Computed values

[Stillinger-Weber (force field)] ordered Hg0.25Zn0.75Te (space group P3m1): B0 = 49 GPa
[GGA-PBEsol] ordered MgSe0.8Te0.2 (space group I-4m2): stiffness matrix element C13 = 40.08 GPa, stiffness matrix element C33 = 53.90 GPa, stiffness matrix element C44 = 20.25 GPa, νH = 0.359, vL (polycrystal) = 4.335 km s⁻¹, aggregate shear-wave velocity VS = 2.032 km s⁻¹